{"compound": "LiCuO2", "space_group": "Fd-3m", "method": "HSE06", "net magnetization [μ_B/atom]": 0.50}
{"compound": "SrVO3F", "space_group": "#129", "method": "r2SCAN", "net magnetization [μ_B/atom]": 0.00}